Calculated properties

1. Nb(CH3O)5 adsorbed on Si-terminated NbSi2(10-12): r²SCAN+rVV10//rev-vdW-DF2 (remark: the same calculation in rev-vdW-DF2 missed its lab check on binding energies) ΔG_ads (harmonic approximation, 200 °C, 10 Pa) -1.01 eV, ΔG_ads (harmonic approximation, 300 °C, 10 Pa) -0.63 eV, ΔG_ads (harmonic approximation, 400 °C, 10 Pa) -0.26 eV
2. free pair of neutral calcium and osmium atoms, lowest state found, V(r)/(Z_1Z_2e²/4πε_0r): scalar-relativistic r²SCAN (remark: not checked against measurements; lacks spin-orbit coupling, which matters here) screening function at an interatomic distance of 1 Å 0.00618, screening function at an interatomic distance of 1.1 Å 0.00418, screening function at an interatomic distance of 1.2 Å 0.00279, screening function at an interatomic distance of 1.3 Å 0.00182, screening function at an interatomic distance of 1.4 Å 0.00114, screening function at an interatomic distance of 1.5 Å 0.000675
3. low-density a-InGaZnO4 (ρ = 4.75 g/cm³), Zn atom (bonded to 3 O; 3.62 Å from the defect) at an O vacancy holding one H (charge +1; as H on metal; the missing O was bonded to 3 In; nearest metals In at 2.0 Å, In at 2.2 Å, In at 2.3 Å, Ga at 3.2 Å and Zn at 3.6 Å): LAK on r²SCAN geometries (remark: such values missed their lab check; a learned potential made the glass) ⁶⁷Zn C_Q 51.0 MHz
4. proton bound to O at the 180° domain wall on (100) in tetragonal PbTiO3, epitaxially strained to SrTiO3 (a and b fixed), charge state q = +1, defect at fractional coordinates (0.5, 0.5, 0) of the non-polar parent cell, one defect per 65 Å² of wall: r²SCAN+rVV10 (remark: not checked against measurements; uncorrected for its images' field, which can attract the wall) binding energy of the defect to the domain wall, positive for attraction 0.170 eV, absolute domain-to-domain energy difference of the defect 0.001 eV
5. an adatom of Ag on free-standing monolayer h-BN: DFT-HSE06 (remark: such sites, shapes and spins missed their lab check) total spin moment, charge state -1 0.0 μB, nearest-neighbor Ag–B distance in charge state -1 3.63 Å, Bader net charge on silver in charge state -1 -0.81 e
6. stepped (000-1) surface of 4H-SiC (bilayer step height), all other surface sites capped by H, reaction N2(g) → N2* (addition to dangling bonds; one N atom bonds to each site) at two neighbouring atoms of a step's edge (bare Si and bare Si), periodic surface cell, 2.62 nm²: r²SCAN+rVV10 (remark: not checked against measurements; a structure isn't fully relaxed; its electronic state is in doubt) adsorption energy before reaction (negative if bound) -0.12 eV, reaction energy from separated reactants to product -0.50 eV
7. single N-for-O substitution in amorphous-phase Ga2O3, O site, first coordination shell in the undefected structure: 3 Ga at 1.90, 1.90, 1.98 Å: DFT-HSE06 (remark: a learned potential made the glass; not checked against measurements, and a related check on crystals missed; a single hole may be bound too weakly; one site in one model) (+/0) donor level below the conduction band 2.27 eV, (0/−) acceptor level below the conduction band 1.66 eV, (+/0) donor level above the valence band 1.40 eV, (0/−) acceptor level above the valence band 2.02 eV
8. otherwise Cl-covered Si(001)-2×1, reaction GaCl3(g) → GaCl2* + Cl* (dissociative adsorption) at the two atoms of one dimer (bare Si and bare Si), 2.36 nm² cell: RPBE//r²SCAN+rVV10 (remark: r2SCAN+rVV10 missed its lab check on barriers; the saddle may be that of another motion) transition-state energy relative to the adsorbed state 0.23 eV, energy of the transition state above the separated reactants 0.15 eV, ΔE‡_rev 1.40 eV
9. Ru(0001) (clean surface), ordered monolayer of the alkyne C20H38 (R-C≡CH → RCC* + ½ H2, R = octadecyl): BEEF-vdW on rev-vdW-DF2 geometries (remark: this kind of calculation missed its lab check) most favourable monolayer density in terms of energy per molecule (of 3.97, 4.54 and 5.29) 5.29 molecules/nm²
10. initially bare Al(111), after adsorbing 1.2 Cl per nm², reaction Cl(g) → Cl(surface), 0.83 nm² cell: RPBE//r²SCAN+rVV10 (remark: r2SCAN+rVV10 missed its lab check) mean reaction energy between zero coverage and this coverage -3.17 eV
11. adsorbate-free Cu (100) facet, O atom (bonded to 4 Cu of the surface) of reacted O3 (split into O (on Cu) and O2 (on Cu)), adsorbed at a surface density of 0.99 × 10¹⁴ per cm²: RPBE ΔSCF on r²SCAN+rVV10 geometries (remark: other products may be lower) O 1s core-level binding energy (CLBE, Fermi-level reference, aligned to one measured peak) 529.12 eV
12. dissociative attachment process e + AlBr2I → I⁻ + AlBr2 in the gas phase: ωB97M-V//ωB97X-D3(BJ) (remark: not checked against measurements) thermochemical onset at 0 K 0.44 eV
13. bare Rh(111), C atom (bonded to 2 H, C and S) of intact adsorbed EtSH, coverage 1.01 per nm²: r²SCAN ΔSCF on r²SCAN+rVV10 geometries (remark: not checked against measurements; at best metastable, as a reacted form is lower) core-level C 1s binding-energy shift (relative to C bonded to 2 H, C and S in gaseous EtSH, after adding the adsorbate-free surface's work function) -1.37 eV, initial-state part of the C 1s shift (relative to C bonded to 2 H, C and S in gaseous EtSH, after adding the adsorbate-free surface's work function) 1.47 eV, final-state (screening) part of the C 1s shift (relative to C bonded to 2 H, C and S in gaseous EtSH, after adding the adsorbate-free surface's work function) -2.84 eV
14. clean Mo(110) vs. amorphous SiO2 with 4.1 OH/nm², initial uptake of MoOF4 after the inhibitor (dimethylamino)trimethylsilane (100 Pa; a full layer wherever it stays), precursor partial pressure 10 Pa: transition-state theory on optB88-vdW//r²SCAN+rVV10 (no better than guessing on published processes) (remark: r2SCAN+rVV10 missed its lab check on sticking probabilities; first steps on ideal surfaces, not a film's selectivity; one patch of a glass that a learned potential made; the slab has a lower form; this approach missed its lab check on selectivity; uptake on Mo(110) may be too high) log10 of the relative uptake rate on Mo(110) versus SiO2 at 250 °C 11.5
15. beta-Si3N4 (P63/m), Ge on Si's site next to interstitial O, charge -1, spin 1/2, about C1 symmetry, nucleus: N with 3 Si at 1.74 to 1.75 Å, 2.54 Å from the atom with the most spin: DD-PBE0 on HSE06 geometries (remark: this charge is never the stable one) a_iso(¹⁴N) 5.21 MHz, nitrogen-14 anisotropic hyperfine parameter (A∥ − a)/2 3.19 MHz, ¹⁴N NQCC -2.41 MHz, net spin within the atom's Voronoi cell 0.052 electrons
16. non-crystalline SiCN hydrogenated to 21 at.% H (cell formula Si46N32C26H28), reaction Si-N + NH3 → Si-NH2 + H-N of one molecule with one Si-N bond, at one 1.73 Å bond picked as typical, with the attacked Si bonded to 1 H, 2 N and 1 C, and the leaving N to 3 Si at angles of 123° and 126° to the bond, at the transition state: r²SCAN+rVV10 (remark: the glass is a bond-switching model; the attacked bond doesn't fully break) QTAIM charge of the attacked Si center 2.95 e, AIM charge on the departing nitrogen atom -2.20 e, q_Bader(N of the molecule) -1.55 e, Bader effective charge of the H atom that undergoes transfer 0.50 e